Simulation summary

At the PBEsol level, substitutional tantalum on the scandium site (14-fold site) in Cu2CoSc3 (P4/mmm) (substituted fraction x = 1/12) shows a lattice constant a of 3.146 Å, a lattice constant c of 9.566 Å, a mean distance from the doped site to its 14 nearest neighbours of 2.835 Å and a change in volume per atom of -0.517 %.
According to r²SCAN, a neutral Na-on-Ga antisite in NaIn2GaI4 (P2/m) (32-atom cell) has a mean outward shift of the defect site's first shell of neighbours of -0.048 Å and a largest shift of a host atom of 0.054 Å.
According to r²SCAN, BiHf2Sc2As (Imma) has a density of 9.208 g/cm³, a mean distance to the nearest neighbour of 2.885 Å, a lattice constant a of 5.834 Å, a lattice constant b of 5.863 Å, a lattice constant c of 15.41 Å and a mean distance from Bi to its 9 nearest neighbours of 2.993 Å.
At the r²SCAN level, Ag2CaSi2 (Fmmm) shows a density of states within about 0.4 eV of the Fermi level of 0.273 states/eV per atom.
At the M05 level, GaB5P6 (Cm) shows a calculated widest gap near the Fermi level of 1.788 eV and a calculated gap between filled and empty levels of 1.788 eV.
At the HSE06 level, SnPtTi6 (Pm-3) shows a density of states within about 0.4 eV of the Fermi level of 0.588 states/eV per atom.
At the r²SCAN level, PdPtSi (P4/nmm) shows a density of states within about 0.4 eV of the Fermi level of 0.206 states/eV per atom.
At the r²SCAN level, a V2Sc2O7(010) slab (C2/m) (t_film = 13.3 Å) shows a largest spin moment on one atom of 0.833 μB.
At the r2SCAN+D3(BJ) level, a 2D slab of Mo2WSe4Te2 (Cm) (1 ML) shows an electron effective mass of 0.52 m_e.
According to PET-OMat-S (machine-learned potential), Zn2Co4Zr3Hf (C2) has a shear modulus (Hill average) of 37.54 GPa, a Young's modulus (Hill average) of 103.4 GPa, a highest zone-centre vibration of the computed cell of 252.3 cm⁻¹, an energy of mixing from Hf2Co2Zn and Zr2Co2Zn in the Immm structure of 0.869 meV/atom, a Poisson's ratio (Hill average) of 0.377 and a longitudinal speed of sound in a polycrystal of 4.699 km/s.
According to PBEsol, substitutional palladium on the indium site in zinc blende indium mononitride (substituted fraction x = 1/16) (remark: doubtful: the moment doesn't fit the electron count, so bands are partly filled on this k-mesh) has a calculated gap between filled and empty levels of 0.000 eV.
At the r²SCAN level, Pb4Rh4Ti3HfLi4 (P-43m) (remark: doubtful) shows an electron effective mass of 2.73 m_e.
According to r²SCAN, substitutional iodine on the selenium site (next to 1 Nb and 2 Zr) in a sheet of NbZr2Se6 (substituted fraction x = 1/18) (remark: doubtful: the cells may differ in a second way, such as a distortion that only some of them made, so their differences needn't come from the stated change) has a lattice constant a of 3.727 Å, a lattice constant b of 19.41 Å and a change in area per atom of 1.408 %.
At the BEEF-vdW level, substitutional molybdenum on the germanium site in GeCu2O4 (Fddd) (substituted fraction x = 1/4) shows a net spin moment of the cell of 0.002 μB and a largest spin moment on one atom of 0.472 μB.
According to PBEsol+U, an Au2Ho(001) slab (I4/mmm) (t_film = 4.5 Å) has a spin polarisation near the Fermi level of -90.31 % and a largest spin moment on one atom of 3.382 μB.
At the r2SCAN+D3(BJ) level, a Ca5As4P4(010) slab (C2/m) (t_film = 12.1 Å) shows a calculated smallest direct gap of 1.543 eV.